Computed values

At the DFT (PBEsol) level, MgZn2O3 (Cm) (remark: doubtful: it includes the strain energy of another functional's geometry) shows a total energy with respect to the Cmc21 configuration with 33% unlike-atom pairs of -1.316 meV/atom.